Simulation summary

We ran DFT-PBE on S on the N site (S_N) (site 2 of 4) in Zr8CN7 in P-1, No. 2 (substituted fraction x = 1/14) and found that its electronic density of states near the Fermi level (within about 0.4 eV) is 0.311 states/eV per atom.